DFT results

crystal & case & functional & remark & work function of the uncoated surface [eV] \\
\hline
bare Cu(111) & ordered monolayer of the thiol C11H22S (R-SH → RS* + ½ H2, R = undec-10-enyl), 4.55 molecules per nm², 1 per cell & optB88-vdW on rev-vdW-DF2 geometries & not checked against measurements; noisy by about 0.05 eV & 5.06 \\